Calculated properties

| formula | symmetry | case | experiment | theory | remark | result |
|---|---|---|---|---|---|---|
| scandium sesquioxide | #164 | - | - | diffusion Monte Carlo on cohesion (with LDA's fixed nodes, against r2SCAN) | - | correction by diffusion Monte Carlo to the cohesive energy -0.15 eV per atom |
| Cr<sub>5</sub>GeB<sub>2</sub> | #140 | - | - | r2SCAN | - | largest atomic moment 1.88 μB; magnetisation 0.00 T; size of the spin polarisation at Fermi level 0.00 % |
| Zr<sub>5</sub>Rh | #63 | (110) slab | - | r2SCAN | - | surface energy 1.77 J/m2 |
| LaNiGe<sub>3</sub> | #65 | (311) slab, no spin | - | r2SCAN | - | surface energy 0.96 J/m2 |
| MnPd<sub>5</sub> | #65 | (001) slab | - | r2SCAN | - | surface energy 1.76 J/m2 |
| Cs2Pt3Se4 | Fmmm | light: 520, lifetime: 1, gap: HSE06, bands: semilocal, shift: -0.17 | - | a photovoltaic cell's simulation (drift-diffusion from r2SCAN and HSE06, with an input set by hand) | with an input set by hand | cell efficiency under the laser at 520 nm 43.3 %; open-circuit voltage under the laser at 520 nm 1.53 V; short-circuit current per watt under the laser at 520 nm 377 mA/W; fill factor under the laser at 520 nm 75 % |
| Nd<sub>3</sub>Cu<sub>3</sub>Bi<sub>4</sub> | #220 | - | - | r2SCAN | with spin-orbit coupling | energy above competing phases 60 meV/atom |
| ZrCuSiAs | P4/nmm | - | - | r2SCAN | - | energy of formation -0.68 eV/atom |
| Pr<sub>3</sub>Co<sub>3</sub>Ga | #63 | - | - | r2SCAN | - | density 7.44 g/cm³; energy above competing phases 79 meV/atom; states at Fermi level 0.66 per eV per atom |
| In<sub>4</sub>SeS<sub>5</sub> | #74 | (112) slab | - | r2SCAN | - | surface energy 0.40 J/m2 |
| TaNi | #166 | - | - | r2SCAN | - | bulk modulus 230 GPa |
| spiroffite (Mn<sub>2</sub>Te<sub>3</sub>O<sub>8</sub>) | - | (110) slab | - | r2SCAN+U | - | surface energy 0.39 J/m2 |
| CuSbSe | #31 | - | - | vdW-DF-cx | - | energy of formation -0.10 eV/atom |
| Th2IrAu | R-3m | - | - | the RPA on the bulk modulus (on r2SCAN's orbitals) | - | bulk modulus by the RPA 99.6 GPa |
| ZnIn2SnP4 | I-42m | - | - | r2SCAN | - | bulk modulus 71 GPa |
| MoNiP<sub>8</sub> | #163 | - | - | r2SCAN | - | density 4.53 g/cm³; energy above competing phases 17 meV/atom; cohesive energy 4.05 eV/atom; states at Fermi level 0.14 per eV per atom |
| HfTaN | P4/nmm | - | - | r2SCAN | - | energy of formation -1.23 eV/atom |
| Cr3S4-type FeTi<sub>2</sub>S<sub>4</sub> | #12 | - | - | r2SCAN | - | largest atomic moment 3.05 μB; magnetisation 0.21 T; size of the spin polarisation at Fermi level 65 %; lead of parallel spins over the best other order 9 meV per magnetic atom |
| Nb6Sn5 | Immm | - | - | PBEsol+DMFT at 600 K with a fixed double counting | - | magnetic ions' share of the states at the poorer edge of the gap by DMFT, taken as 0 if there is no gap or a wide band sets it 0.00 % |
| LiFeAlH6 | P63 | - | - | PBEsol | - | energy of formation -0.27 eV/atom |
| InGaAsP | #160 | - | - | AFQMC on cohesion (against r2SCAN) | - | correction by AFQMC to the cohesive energy 0.11 eV per atom |
| β-TeI | C2/m | - | TeI (α, P-1): electronic permittivity = 12 | r2SCAN | - | electronic permittivity by r2SCAN 11.67 |
| pyrite-type palladium dinitride | - | - | - | r2SCAN | - | volume 10.6 Å³/atom |
| RbInTe<sub>2</sub> | #140 | - | - | r2SCAN | - | bulk modulus 18 GPa |